3-atom Mo cluster on Cl-covered Si(100)-(2×1), each dimer atom bearing one Cl, most stable isomer identified, with any surface reaction by PBEsol (remark: the same calculation in r2SCAN+rVV10 missed its lab check; it reacts with the surface, and a lower structure may well be missing) -> energy per atom relative to the bulk metal 1.57 eV, binding energy per atom against free atoms (positive if bound) 5.55 eV
Co_6/TiN(100) (clean surface), most favorable adsorption geometry found, cluster unreacted with the surface by r2SCAN+rVV10 (remark: this method missed its lab check; the reference is hcp Co, though this method puts fcc lower) -> energy per atom relative to the bulk metal 1.34 eV